{"compound": "amorphous SiO2 with 4.1 OH per nm²", "system": "Mo(C6H6)2 adsorbed, 1.45 nm² cell", "method": "transition-state theory on HSE06-D3(BJ)//r2SCAN+rVV10", "remark": "not checked against measurements; a structure isn't fully relaxed; one patch of a glass that a learned potential made; the slab has a lower form", "molecular desorption activation energy from the local Arrhenius slope at 250 °C [eV]": 0.99, "log10(k_des/s⁻¹) for molecular desorption at 150 °C": 4.9, "log10(k_des/s⁻¹) for molecular desorption at 250 °C": 7.2, "log10(k_des/s⁻¹) for molecular desorption at 350 °C": 8.7, "log10(k_des/s⁻¹) for molecular desorption at 450 °C": 9.8}
{"compound": "intermediate of the gas-phase ligand exchange Al(CH3CH(CH3)O)(CH3)2 + AlCl3 → Al(CH3CH(CH3)O)(CH3)Cl + Al(CH3)Cl2", "system": "on the singlet surface, new bonds made with the old ones still present", "method": "ωB97M-V//ωB97X-D3(BJ)", "remark": "not checked against measurements", "ΔH_298 with respect to the isolated reactants [kJ/mol]": -115.6}
{"compound": "H adatom on fcc Ir(110), one per surface cell", "system": "surface unit cell of area 125 Å²", "method": "LAK + Boltzmann transport", "remark": "the same calculation in r2SCAN missed its lab check", "diffusivity of surface scattering, 1 - p (0 if perfectly specular)": 0.530, "⟨Δρ·d⟩ per surface, average over current directions, thick film [μΩ cm nm]": 3.76, "dρ/d(1/t) per surface in the thick-film limit, J ∥ [11̄0] [μΩ cm nm]": 2.69, "dρ/d(1/t) per surface in the thick-film limit, J ∥ [001] [μΩ cm nm]": 4.83, "effective diffuse-scattering area per defect [Å²]": 5.9, "excess ρ·t over the clean surface for a normalized defect density of 1 nm⁻² [μΩ cm nm]": 0.41}
{"compound": "amorphous ternary oxide containing indium and gallium in a mole ratio of 3 to 1", "system": "O atom (bonded to 3 In; 3.47 Å from the defect) at interstitial H (charge +1; as a hydroxyl; nearest metals In at 2.6 Å, In at 2.7 Å, In at 2.8 Å, Ga at 2.9 Å and In at 3.5 Å)", "method": "r²SCAN", "remark": "not checked against measurements; a learned potential made the glass; without the cell's charged background, about 0.2 eV higher per unit of positive charge; with the core hole its sign may differ", "O 1s binding energy shift without final-state effects, relative to the O average in the defect-free film [eV]": -0.22, "change in the atom's initial-state O 1s binding energy on introducing the defect [eV]": 0.06}